At the PBEsol level, tetragonal Ni5SiAs in P4/mmm (+1% uniaxial strain along [001]) shows a density of states within about 0.2 eV of the Fermi level of 0.534 states/eV per atom, an energy relative to the unstrained cell of 0.260 meV/atom and a uniaxial stress, positive in tension of 0.881 GPa. According to PBEsol+SOC, cubic NdNi4In in F-43m has a density of states within about 0.2 eV of the Fermi level of 1.622 states/eV per atom, a largest spin moment on one atom of 2.834 μB and a largest orbital moment on one atom, in size of 2.479 μB. At the N12 level, Ti3S4Te2 in P-3m1 shows a density of states within about 0.2 eV of the Fermi level of 0.452 states/eV per atom. According to LDA, tetragonal YCuMg5 in P4/mmm has a density of states within about 0.2 eV of the Fermi level of 0.655 states/eV per atom. According to r2SCAN, Pd2Cu in I4/mmm (on the lattice of Au2Cu) has a density of states within about 0.2 eV of the Fermi level of 1.379 states/eV per atom, a mean Fermi velocity of 2.711 10⁵ m/s, a Drude plasma energy (mean over directions) of 5.511 eV, a Drude plasma energy (in the basal plane) of 5.640 eV, a Drude plasma energy (along c) of 5.243 eV and a resistivity times mean free path, ρλ (mean over directions) of 8.399 10⁻¹⁶ Ω m². At the HSE06 level, hexagonal Zr3Rh2NiGa3 in P-62m shows a density of states within about 0.2 eV of the Fermi level of 0.308 states/eV per atom. According to PBEsol, orthorhombic IrRuCu2Al4 in Cmm2 has a density of states within about 0.2 eV of the Fermi level of 0.332 states/eV per atom, a shear modulus (Hill average) of 89.67 GPa, a Young's modulus (Hill average) of 231.1 GPa, a Poisson's ratio (Hill average) of 0.288, a longitudinal speed of sound in a polycrystal of 6.017 km/s and a transverse speed of sound in a polycrystal of 3.281 km/s. At the optB88-vdW level, tetragonal Mg3RhCu2 in P4/mmm shows a density of states within about 0.2 eV of the Fermi level of 0.337 states/eV per atom.